Computed values

Compound  Symmetry  System  Functional  Result
ThCo2Si2  I4/mmm, #139  -  rVV10  magnetization M 0.19 μB per atom
GaAlO3  R-3  (10-11) surface, 4.0 Å film  SevenNet-l3i5 (machine-learned potential)  E_surf 1.09 J/m²